First-principles data

| formula | system | functional | remark | net Bader charge of the aluminum atom in the ground state [e] | Bader charge on Al in the core-hole state, including the charge of the hole [e] |
|---|---|---|---|---|---|
| amorphous Al2O3 with 7.2 F per nm² | surface Al atom (bonded to 2 F and O, and to F of the adsorbate; level with the adsorbate-free surface's top heavy atom) beside reacted CF2 (split into CF (on Al and O) and F (on Al)), coverage 0.90 per nm² | r2SCAN on r2SCAN+rVV10 geometries | one small patch, and a learned potential made the glass; the surface is metastable, as it has a lower form; other products may be lower | 2.51 | 3.05 |